DFT results

Q: What does PBE give for L11 CoPt (R-3m) (AFM, alternating (11-20) planes) (remark: doubtful: it includes the strain energy of another functional's geometry)?
A: The relative energy (reference: run with ferromagnetic initial moments) is 283.2 meV per Co atom.

Q: What does PBEsol give for Co3Pd (Imm2) (treated as non-magnetic) (remark: doubtful: it includes the strain energy of another functional's geometry)?
A: The relative energy (reference: run with ferromagnetic initial moments) is 310.1 meV per Co atom.